F6KNaNi2 [No. 155] / hybrid DFT (HSE06) / computed E_g (direct): 6.28 eV
CdO3Pt [No. 182] / hybrid DFT (HSE06) / computed energy gap: 2.77 eV
NaFe2O3 [P2] / r2SCAN+U / density ρ: 4.78 g/cc / formation energy ΔE_cp relative to the most competing phases: 31 meV atom⁻¹
AgAl2NaS4 [No. 82] / HSEsol / formation enthalpy: -1.12 eV atom⁻¹
Be2CsF8NaTl2 [No. 156] / hybrid DFT (HSE06) / computed E_g (direct): 6.08 eV / density ρ: 5.25 g/cc / formation energy ΔE_cp relative to the most competing phases: 21 meV atom⁻¹
rhombohedral double perovskite La2MnNiO6 / r2SCAN+U / minimum directional electron effective mass: 1.12 m₀ / m*_e along the heaviest axis: 1.40 m₀ / electron density-of-states effective mass: 1.85 m₀ / energy separation to the next conduction band at the CBM: 1.44 eV / minimum energy separation to the next conduction band for states near the CBM: 1.19 eV / splitting between the spin-up and spin-down conduction band minima: 1.02 eV
As2NaRh2 [No. 62] / r2SCAN+rVV10 / V/N: 19.6 A^3/atom
Br10Ce3Cs [No. 225] / r2SCAN+U / density ρ: 4.87 g/cc / formation energy ΔE_cp relative to the most competing phases: 37 meV atom⁻¹
BiBr2Sb [No. 12] / vdW-DF-cx / formation enthalpy: -0.44 eV atom⁻¹
AlLuPd [No. 62] / DFT (r2SCAN) / center of gravity of the occupied Pd d-projected DOS: -4.03 eV
H4Si6CO12 [No. 166] / r2SCAN+rVV10 / magnetization M: 0.00 μB per atom
Fe2GeRh [No. 216] / DFT-PBE / density ρ: 9.26 g/cc / formation energy ΔE_cp relative to the most competing phases: 70 meV atom⁻¹ / cohesive energy (E_coh): 5.02 eV atom⁻¹ / density of states at the Fermi energy: 0.41 per eV per atom
CoHfSn [No. 216] / DFT (r2SCAN) / density ρ: 10.40 g/cc / cohesive energy (E_coh): 5.14 eV atom⁻¹ / density of states at the Fermi energy: 1.04 per eV per atom
Y6NiSi2 [P-62m] / DFT (r2SCAN) / max. atomic moment: 0.26 μ_B / saturation magnetic polarisation J_s: 0.14 T / absolute value of the spin polarization at E_F: 83 % / energy change from FM to the most stable non-FM ordering: 82 meV per magnetic atom
AlF7ScTl [No. 4] / r2SCAN+rVV10 / density ρ: 4.96 g/cc / formation energy ΔE_cp relative to the most competing phases: 10 meV atom⁻¹ / cohesive energy (E_coh): 5.34 eV atom⁻¹
K2Zn(CO3)2 [R-3m] / r2SCAN+rVV10 / density ρ: 3.38 g/cc / formation energy ΔE_cp relative to the most competing phases: 9 meV atom⁻¹ / cohesive energy (E_coh): 5.07 eV atom⁻¹
F4Pb [No. 121] / DFT (r2SCAN) / computed E_g (direct): 0.67 eV
Mn2O7Si2 [No. 8] / r2SCAN+U+rVV10 / max. atomic moment: 3.26 μ_B / saturation magnetic polarisation J_s: 0.00 T / energy change from FM to the most stable non-FM ordering: -3 meV per magnetic atom
AuPRb2 [No. 63] / DFT-PBE / computed E_g (direct): 0.92 eV
F4Fe [No. 204] / DFT-PBE / V/N: 16.1 A^3/atom
InKTe2 [No. 140] / DFT (r2SCAN) / magnetization M: 0.00 μB per atom
CsS3Ta [No. 194] / HSEsol / computed energy gap: 0.00 eV
Fe2SnTi2 [No. 127], double counting: fixed, kelvin: 600 / PBEsol+DMFT at 600 K with a fixed double counting, paramagnetic / computed paramagnetic-phase band gap from dynamical mean-field theory: 0.0 eV / DMFT quasiparticle mass enhancement m*/m_b: 2.0 / Sommerfeld parameter γ per f.u. in dynamical mean-field theory (DMFT): 34.6 mJ/(mol K²) / DMFT long-time local moment along one axis in the paramagnetic state, maximum over sites: 0.9 μ_B / highest DMFT-calculated instantaneous local moment along the quantization axis: 1.94 μ_B
C2KN2NiTl [No. 123] / DFT (r2SCAN) / computed energy gap: 0.00 eV
O6P2Pd [No. 53] / DFT (r2SCAN) / magnetization M: 0.00 μB per atom
CsFeGeO4 [P63] / r2SCAN+U+rVV10 / magnetization M: 0.00 μB per atom
Cd4La3Mg4 [No. 166] / DFT (r2SCAN) / shear modulus: 26.7 GPa / Young modulus: 65.8 GPa
NaO9Os3 [No. 164] / DFT (r2SCAN) / density ρ: 7.67 g/cc / formation energy ΔE_cp relative to the most competing phases: 28 meV atom⁻¹ / cohesive energy (E_coh): 5.11 eV atom⁻¹ / density of states at the Fermi energy: 0.29 per eV per atom
GeMnZn [No. 129] / DFT (r2SCAN) / density ρ: 6.05 g/cc / formation energy ΔE_cp relative to the most competing phases: 89 meV atom⁻¹ / cohesive energy (E_coh): 2.88 eV atom⁻¹ / density of states at the Fermi energy: 0.16 per eV per atom
Mg3Te4Tl2 [No. 72] / r2SCAN+rVV10 / V/N: 33.3 A^3/atom
LaNbN3 [R-3c] / DFT (r2SCAN) / formation enthalpy: -1.17 eV atom⁻¹
Cl6FeMn2 [No. 58] / r2SCAN+U / density ρ: 3.14 g/cc / formation energy ΔE_cp relative to the most competing phases: 19 meV atom⁻¹